First-principles data

[GGA-PBEsol] Ag3CuAl2 (space group P3m1) (remark: doubtful): resistivity from phonons at 300 K (along c) = 7.524 μΩ cm
[PET-OMat-S (machine-learned potential)] Au4 In1 Sc1 (space group Cmmm, orthorhombic): shear modulus (Hill average) = 32.13 GPa, Young's modulus (Hill average) = 87.80 GPa, Poisson's ratio (Hill average) = 0.366, longitudinal speed of sound in a polycrystal = 3.319 km/s, transverse speed of sound in a polycrystal = 1.523 km/s, elastic Debye temperature = 191.7 K
[HSE] ordered Ba₀.₅Ca₀.₅S (space group R-3m, rhombohedral): calculated smallest direct gap = 3.578 eV
[GGA-PBEsol] lead thiosilicate (space group P2₁/m, monoclinic) (remark: doubtful: two programs disagree under PBEsol): hole mass (harmonic mean over directions) = 0.545 m_e